DFT results

formula & space group & system & method & remark & near-Fermi-level density of states (DOS, window half-width ≈ 0.4 eV) [states/eV per atom] \\
\hline
La$_2$NiSb & Pnma & - & HSE12s & - & 0.654 \\
MgNi$_2$Cu$_3$ & P6/mmm & substitutional Li impurity at the Mg site (Li$_{\mathrm{Mg}}$), on 1 of 6 sublattice sites & DFT (PBEsol) & - & 0.785 \\
CaCu$_2$O$_3$ & Pmmn & substitutional Nb impurity at the Ca site (Nb$_{\mathrm{Ca}}$), on 1 of 8 sublattice sites & r²SCAN+SOC & - & 0.336 \\
La2PtSi2 & C2/m & neutral Pt vacancy, 30-atom cell & DFT (r2SCAN) & - & 0.617 \\
Zr$_4$AuGa & P4/mcc & - & OFR2 & - & 1.189 \\
barium bismuthate (BaBiO$_3$) & P$\bar{1}$ & substitutional Se impurity at the Bi site (Se$_{\mathrm{Bi}}$) (site 2 of 2), on 1 of 6 sublattice sites & HSE03 & doubtful: the cell isn't fully relaxed & 0.063 \\
A15 V$_3$Sn & - & substitutional Mo impurity at the vanadium site (Mo$_{\mathrm{V}}$), Mo doping level: 16.7% & DFT (r2SCAN) & - & 1.073 \\
Zr3SSe3Te2 & P3m1 & - & rVV10 & - & 0.277 \\